Simulation summary

CaP2O6 [#110] (spin polarization neglected) was studied in r2SCAN, where its calculated least direct gap equals 6.06 eV.

When BePo (sphalerite, F-43m) is measured, the density is 7.3 g/cm³. BePo [P63mc] was studied in HSE06, where its calculated least direct gap equals 2.46 eV, its density equals 7.26 g/cm³ and its energy above competing phases equals 5 meV/atom.

Within HSE06, CaAlSiH [P3m1] is found to have a calculated least direct gap of 1.70 eV and a density of 2.29 g/cm³.

NbOF3 [#44] was studied in HSE06, where its calculated least direct gap equals 5.67 eV.

Within HSE06, Sr2LuBiO6 [#14] is found to have a calculated least direct gap of 3.90 eV.

Cs3GeI3Br2 [#25] was studied in HSE06, where its calculated least direct gap equals 1.79 eV.

Within HSE06+D3, LaMg2I7 [#12] is found to have a calculated least direct gap of 2.81 eV, a calculated band gap with spin-orbit coupling of 2.28 eV, a density of 5.19 g/cm³ and an energy above competing phases of 14 meV/atom.

Within HSE06, schafarzikite-type MgSb2O4 is found to have a calculated least direct gap of 3.42 eV.

K2HgF4 [#139] was studied in HSE06, where its calculated least direct gap equals 5.27 eV.

K2SrZnBi2 [#119] was studied in HSE06, where its calculated least direct gap equals 0.24 eV and its density equals 4.22 g/cm³.

SrHg2F4 [#166] was studied in HSE06, where its calculated least direct gap equals 3.81 eV.

Experimentally, Cs2O2 (Immm) has a density of 4.74 g/cm³ (powder, X-ray density). Cs2O2 [Immm] was studied in HSE06, where its calculated least direct gap equals 3.09 eV, its density equals 4.62 g/cm³ and its energy above competing phases equals -78 meV/atom.

Within r2SCAN, Ba2PdH6 [#139] is found to have a calculated least direct gap of 0.86 eV.

Experimentally, CsGeCl3 (hexagonal) has a density of 3.15 g/cm³ (298 K). rhombohedral CsGeCl3 [#160] was studied in HSE06, where its calculated least direct gap equals 3.14 eV and its density equals 3.05 g/cm³.

As measured, KNa2Sb (Fm-3m) has a band gap of 1.0 eV (cubic, AlCu2Mn type, p-type). Within HSE06, KNa2Sb [Fm-3m] is found to have a calculated least direct gap of 1.50 eV.

FeInN2 [#33] was studied in r2SCAN, where its calculated least direct gap equals 1.22 eV.

Within r²SCAN+rVV10, BrCl [Cmcm] is found to have a calculated least direct gap of 2.07 eV.

TlP2N3F2 [#43] was studied in HSE06, where its calculated least direct gap equals 5.39 eV.

Li4FeSb2 [#91] was studied in r2SCAN, where its calculated least direct gap equals 0.70 eV.

LiAs3O4Cl2 [#1] was studied in r2SCAN, where its calculated least direct gap equals 3.19 eV.

M'-type LuTaO4 (spin polarization neglected) was studied in r2SCAN, where its calculated least direct gap equals 4.94 eV.

Within r2SCAN, BaYb2SiO5 [#140] is found to have a calculated least direct gap of 0.36 eV.

Within HSE06, AlO(OH) [#160] is found to have a calculated least direct gap of 8.07 eV.

monoclinic K2SnBr6 was studied in HSE06, where its calculated least direct gap equals 2.81 eV and its calculated band gap with spin-orbit coupling equals 2.74 eV.

Within r2SCAN, Ba2LuBiO6 [#148] is found to have a calculated least direct gap of 2.51 eV.

Experimentally, SnS (Pnma) has a smallest direct gap of 1.3 eV (orthorhombic). Within HSE06, alpha-SnS [Pnma] is found to have a calculated least direct gap of 1.32 eV.

Within HSE06, In4Te4SeS [P1] is found to have a calculated least direct gap of 1.74 eV and a calculated band gap with spin-orbit coupling of 1.59 eV.

Within HSE06, BiRhS [#29] is found to have a calculated least direct gap of 1.06 eV.

Within HSE06, CBrCl3 [#160] is found to have a calculated least direct gap of 4.41 eV.

CaGeP2S6 [#4] was studied in HSE06, where its calculated least direct gap equals 3.38 eV.

Sr7ClF13 [P3] was studied in HSE06, where its calculated least direct gap equals 7.75 eV.

Within HSE06, La3GaO6 [#36] is found to have a calculated least direct gap of 5.65 eV, a density of 6.15 g/cm³ and an energy above competing phases of 2 meV/atom.